Simulation summary

glassy Sb-Se-Te (25 at.% Se and 25 at.% Te, balance Sb) | r²SCAN+rVV10 (remark: a learned potential made the glass; its conductivities tend to be high) | k_min(300 K) in the Cahill-Pohl model 0.25 W/(m·K) | Cahill minimum lattice thermal conductivity κ_min at high temperature 0.25 W/(m·K) | longitudinal elastic wave speed 2.24 km s⁻¹ | S-wave velocity 1.19 km s⁻¹